Simulation summary

1. In2Zn3Te6 (R3): r2SCAN+rVV10 and r2SCAN position of the strongest Raman peak 103 cm-1, strongest Raman peak area as % of total spectral area 37, scattering efficiency of the most intense Raman band 7700 ×10⁻⁹ per cm per sr, Raman scattering efficiency integrated over the whole spectrum 21000 ×10⁻⁹ per cm per sr, isotropic average of the electronic dielectric tensor 8.37
2. MoO3 (R3c): r2SCAN meta-GGA position of the strongest Raman peak 690 cm-1, strongest Raman peak area as % of total spectral area 27, scattering efficiency of the most intense Raman band 4000 ×10⁻⁹ per cm per sr, Raman scattering efficiency integrated over the whole spectrum 15000 ×10⁻⁹ per cm per sr, isotropic average of the electronic dielectric tensor 5.23 [observed: MoO3 (Pnma): electronic permittivity = 5.7]